FLuS [R-3m] / HSE / calculated band gap 3.51 eV
MgSnP2 [Pna21] / r²SCAN / volume per atom 25.1 Å^3/atom
CN2Zn [Fdd2] / r2SCAN+rVV10 / ΔE vs. competing phases 34 meV atom⁻¹
Ba2Nb5O9 [P4/mmm] / r²SCAN / crystallographic density D_x 6.85 g/cm3 / ΔE vs. competing phases -10 meV atom⁻¹ / cohesive energy 6.66 eV atom⁻¹ / DOS at E_F 0.15 per eV per atom
LuO3Y [R-3] / GGA-PBE / crystallographic density D_x 7.22 g/cm3 / ΔE vs. competing phases 49 meV atom⁻¹ / cohesive energy 7.05 eV atom⁻¹
AlB4Mn [P6/mmm] / r²SCAN / volume per atom 8.4 Å^3/atom
Ba3O3Si [I-42m], gap: HSE06, wavelength: 808, thickness: 500 / r²SCAN / calculated E_P at the smallest direct gap 0.85 eV
Ge5IrLi10O18 [C2] / r²SCAN / calculated band gap 0.00 eV
IrPTh [I41md] / r²SCAN / formation energy -1.40 eV atom⁻¹
F4H4IK [Amm2] / r²SCAN / formation energy -1.65 eV atom⁻¹
PbRh3Tl2 [P6/mmm] / GGA-PBEsol / calculated band gap 0.00 eV
CdGeLi2 [P63/mmc] / r²SCAN / crystallographic density D_x 4.47 g/cm3 / ΔE vs. competing phases -25 meV atom⁻¹ / cohesive energy 2.36 eV atom⁻¹ / DOS at E_F 0.07 per eV per atom